Task: estimate the optB86b-vdW on r2SCAN geometries result for titanium diffusion via vacancies in Pd2 Si1 in #189 (Pd-site substitutional–vacancy pair, vacancy also on the Pd site).
Answer: Ti magnetic moment at the saddle point 0 μ_B